DFT results

Ag2HfCl6, zinc on the silver site (Zn(Ag)) in a sheet, site fraction 1/8 by r²SCAN+rVV10 -> total magnetic moment per cell 1 μ_B, maximum local spin moment 0.155 μ_B
galena (PbS) (Fm-3m), W substituting for Pb, 1 in 16 by DFT-PBEsol (remark: doubtful: the moment doesn't fit the electron count, so bands are partly filled on this k-mesh) -> total magnetic moment per cell 3.332 μ_B, maximum local spin moment 1.639 μ_B
In3Ga4P4As3 (R3m), neutral indium antisite on the arsenic site (In(As)) (next to 1 Ga and 3 In), 42 atoms/cell by DFT-r2SCAN (remark: doubtful: the moment doesn't fit the electron count, so bands are partly filled on this k-mesh) -> total magnetic moment per cell 0.667 μ_B, maximum local spin moment 0.074 μ_B
In4Al3P2As5 (P1), neutral phosphorus vacancy (V(P)) (next to 3 Al and 1 In), 28 atoms/cell by r²SCAN+D3(BJ) (remark: doubtful) -> total magnetic moment per cell 0.333 μ_B, maximum local spin moment 0.041 μ_B